Calculated properties

Formula  System  Method  Remark  Result
H interstitial adjacent to the Ga-terminated GaAs(001)/HfO2 interface  0.1 Å into the amorphous HfO2 from interface 2, the lower cation-terminated (001) face of GaAs against HfO2, bonded to 1 O at charge +1, bonded to 1 Ga + 1 Hf at charge -1  hybrid DFT (HSE06)  one site in one model; this method missed its lab check  ε(+1/-1) − E_VBM, GaAs 1.04 eV; conduction band minimum of GaAs minus the (+1/-1) charge transition level 0.20 eV; Fermi level above the amorphous HfO2 VBM at which charge states +1 and -1 have equal formation energy 3.24 eV; trap level (+1/-1) below EC of a-HfO2 2.31 eV
As_Ga near the Al2O3/As-terminated GaAs(001) interface  2.5 Å into the GaAs from interface 2, the lower As-terminated (001) face of GaAs against Al2O3, at a site bonded to 4 As  hybrid DFT (HSE06)  one site in one model; this method missed its lab check  ε(+2/0) − E_VBM, GaAs 0.12 eV; conduction band minimum of GaAs minus the (+2/0) charge transition level 1.13 eV; Fermi level above the amorphous Al2O3 VBM at which charge states +2 and 0 have equal formation energy 3.78 eV; trap level (+2/0) below EC of a-Al2O3 1.66 eV